Calculated properties

- ZrSnS4 (P-4m2), at 1 GPa: GGA-PBEsol change in volume -1.261 %
- Li16Sb2N8O (R-3), at 3 GPa: GGA-PBE change in volume -3.509 %
- NbTaC2 (P4/mmm), at 10 GPa: r²SCAN change in volume -2.857 %
- CrAl3O6 (R3), at 6 GPa: GGA-PBE change in volume -2.507 %
- Ge5Si3 (P3m1), at 4 GPa: GGA-PBE change in volume -4.872 %
- Cu2GaAl2 (P3m1), at 2 GPa: GGA-PBEsol change in volume -1.828 %
- Sb2RuCoO6 (P4mm), at 1 GPa: rev-vdW-DF2 change in volume -3.234 %
- B2NP (P-6m2), at 1 GPa: r2SCAN+D3(BJ) change in volume -3.407 %
- SiC (R3m), at 9 GPa: GGA-PBEsol change in volume -4.921 %
- Cu3Cd3P4 (P-42m), at 4 GPa: GGA-PBE change in volume -4.888 %
- MgZnO2 (R3m), at 2 GPa: GGA-PBEsol change in volume -1.443 %
- HfZr3O8 (I-42m), at 6 GPa: GGA-PBEsol change in volume -2.910 %
- Mn3Co3AsSbP (P-6), at 7.5 GPa: GGA-PBE change in volume -4.339 %
- Na6GeS (P-6m2), at 1 GPa: GGA-PBEsol change in volume -4.440 %
- Sn2Ge2S7Se (P3m1), at 2 GPa: PBE+D3(BJ) change in volume -5.287 %
- Y8O8STe3 (P4/mmm), at 8 GPa: GGA-PBEsol change in volume -7.529 %
- Ti3C2 MXene (P63/mmc), at 2 GPa: GGA-PBEsol change in volume -1.286 %
- gallium antimonide (P4/mmm), at 6 GPa: GGA-PBEsol change in volume -8.638 %
- Sn3GeO8 (I-42m), at 5 GPa: GGA-PBEsol change in volume -2.559 %
- MoSi2-type Au2Al (I4/mmm), at 4 GPa: GGA-PBEsol change in volume -2.402 %
- PZT 50/50 (P4/mmm), at 9 GPa: GGA-PBE change in volume -4.888 %
- TiHf2O6 (I4/mmm), at 8 GPa: GGA-PBEsol change in volume -2.770 %
- Al2B2N3As (R3m), at 1 GPa: PBE+D3(BJ) change in volume -0.977 %
- hexagonal lanthana (P-3m1), at 6 GPa: GGA-PBEsol change in volume -4.594 %
- chalcopyrite copper gallium diselenide (I-42d), at 3 GPa: GGA-PBE change in volume -4.409 %
- RuCoSi4 (R-3m), at 5 GPa: GGA-PBEsol change in volume -2.498 %
- BiSb3Se3Te3 (R3m), at 6 GPa: r2SCAN+D3(BJ) change in volume -11.19 %
- Sn4ZnSe5 (I4/mmm), at 3 GPa: GGA-PBEsol change in volume -5.276 %
- Ta2HfC2Si (P-3m1), at 5 GPa: r²SCAN change in volume -2.150 %
- Mg2CdZnS4 (P4mm), at 4.5 GPa: GGA-PBEsol change in volume -4.682 %
- H2Sb2HfO6 (P-3m1), at 3 GPa: PBE+D3(BJ) change in volume -13.52 %
- InCdCuO3 (P3m1), at 5 GPa: r²SCAN change in volume -3.612 %